Ca2N2F in C2/c
functional: HSE06
computed band gap: 0.00 eV

ordered ScP0.25Sb0.75 in No. 65
functional: LDA
remark: without LO-TO splitting
top optical phonon: 280 cm⁻¹

C1 N1 Ti2 in No. 141
functional: PBEsol
resistivity from phonons at 300 K (in the basal plane): 11.77 μΩ cm
resistivity from phonons at 300 K (along c): 18.67 μΩ cm
electron-phonon coupling constant λ: 0.393
electrons' mean free path at 300 K: 7.842 nm

BeCd3Se4 in P-43m
functional: PBEsol
computed band gap: 1.11 eV

Al3 Mg2 O8 Sc1 in No. 8
functional: PBEsol
mean electron mass: 1.25 electron masses

zinc-blende AlN, -2% strain applied along the [110] axis
functional: CHGNet 0.3.0 (machine-learned potential)
energy relative to the unstrained cell: 2.697 meV/atom
uniaxial stress, positive in tension: -3.800 GPa

CsAuCdSe2 in Cmme
functional: WC
mean electron mass: 0.28 electron masses

NbBrCl in P3m1
functional: LDA
remark: doubtful: the cells may be in different spin or electronic states, so their differences needn't come from the stated change; without LO-TO splitting
top optical phonon: 310 cm⁻¹